1. anatase TiO2 [I41/amd], interstitial P: r2SCAN with HSE06 band edges + a hydrogenic model with r2SCAN's band mass (remark: a lower state may be missing; an unsure finite-size correction; the host's gap is unsure) (4+/5+) transition level above the valence band 3.52 eV, (4+/5+) transition level below the conduction band 0.11 eV